DFT results

BeCN2 in I-4m2; PET-OMat-S (machine-learned potential) (remark: without LO-TO splitting); ω_max(Γ) 2134 cm⁻¹
Au-Zn-Al compound AuZn2Al6 in P-62m; GGA-PBEsol; electron-phonon resistivity at 300 K 11.0 micro-ohm cm
ScCuS2 in P-421m; optB88-vdW; formation enthalpy -1.46 eV per atom
CuZnHgBS4 in I-4; vdW-DF-cx+U (remark: doubtful: the cell and its end members may not have kept one structure); enthalpy of mixing ΔH_mix from the I-4 end members CuHg2BS4 and CuZn2BS4 -16.01 meV/atom
Mg-Sn compound MgSn2 in R32; DFT-LDA; atomic volume 24.3 Å³/atom
Mg-Sc-Co compound Mg2Sc2Co in I4/mmm; DFT-LDA; magnetization M 0.13 μ_B/atom
GeTe in I4/m; optB86b-vdW (remark: doubtful: the gap is so narrow that the bands may be crossed or inverted); calculated band gap Eg 0.13 eV; vs expt.: GeTe (amorphous): optical gap 0.7 eV (298 K, Tauc gap)
titanium niobium molybdenum silicide TiNbMoSi in P4mm; HSE06 hybrid DFT; lowest q = 0 optical phonon frequency ν_opt (minus sign if imaginary) 163.9 cm⁻¹
cadmium gallium selenide in P-42m, lattice parameters set to CdGa2S4 values; HLE16; average high-frequency dielectric constant 5.825; long-wavelength refractive index n∞ averaged over polarisation directions 2.414; birefringence Δn (ne − no) -0.055; vs expt.: unstrained CdGa2Se4 (I-4): electronic permittivity 6.7 (in the basal plane)
LaIr3Ni2 in P6/mmm; MS-PBEl; atomic volume 16.0 Å³/atom
Fe-Ga compound FeGa in Pm-3m; r2SCAN meta-GGA; electronic DOS in a window of about ±0.2 eV centered on the Fermi energy 0.981 states/eV per atom; average electron speed at the Fermi level 3.672 10⁵ m/s; spin polarization ratio near the Fermi energy -72.78 %; largest on-site spin moment 2.459 Bohr magnetons
Ca3BeN2O in P4/mmm; HSE06 hybrid DFT; elastic Debye temperature θD 566.6 K
ScAgS2 in P-421m; TM; formation enthalpy -1.26 eV per atom
wurtzite boron arsenide; GGA-PBEsol; εs 9.8
indium aluminum gallium selenide In2AlGaSe4 in C2; r2SCAN meta-GGA; atomic volume 27.3 Å³/atom
Cr3Si-type Ti3Pt, pressure: 1.5 GPa; HSE06 hybrid DFT (remark: without LO-TO splitting); ω_max(Γ) 310 cm⁻¹
Cu2ZnSnS2Te2 in Fmm2, pressure: 4 GPa; r2SCAN meta-GGA (remark: without LO-TO splitting); ω_max(Γ) 315 cm⁻¹
manganese aluminum telluride MnAl2Te4 in I-42m, applied [001]–[110] shear of +1.12%; mTASK; largest on-site spin moment 4.591 Bohr magnetons
LiTaO2 in P63/mmc; PET-OMat-S+D3(BJ) (machine-learned potential); bulk modulus B0 158 GPa
cesium lithium manganese telluride CsLiMnTe2 in I-4m2, -0.8% biaxial strain parallel to (001); LAK (remark: not the ground state); largest on-site spin moment 4.410 Bohr magnetons
Zn3SSeTe in Imm2; rev-vdW-DF2; formation enthalpy -0.62 eV per atom
Ga2AlBAs4 in R3m; r2SCAN+SOC; calculated lowest direct band-gap energy E_dir 0.274 eV
NaLi2KI4 in I-42m; DD-RSH-CAM; calculated lowest direct band-gap energy E_dir 6.511 eV
In2Ga2N3As in Pmm2, +3.6% (010) biaxial strain, out-of-plane dimension fixed; GGA-PBEsol; lowest q = 0 optical phonon frequency ν_opt (minus sign if imaginary) 62.48 cm⁻¹